Computed values

Crystal  Space group  Case  Method  Remark  Length of the most stretched Al–Al bond at 25% tensile strain [Å]  Length of the most stretched Al–Al bond at 27.5% tensile strain [Å]  Length of the most stretched Al–Al bond at 30% tensile strain [Å]  Length of the most stretched Al–Al bond at 32.5% tensile strain [Å]  Length of the most stretched Al–Al bond at 35% tensile strain [Å]  Length of the most stretched Al–Al bond at 37.5% tensile strain [Å]
Al2Pt  Fm-3m  CaF2-type, uniaxial tensile stress along [100] superimposed on a fixed hydrostatic pressure of 4 GPa, other stresses relaxed, stress and strain measured from the pressurized state  r2SCAN  past the first instability in r2SCAN  3.655  3.728  3.801  3.874  3.947  4.020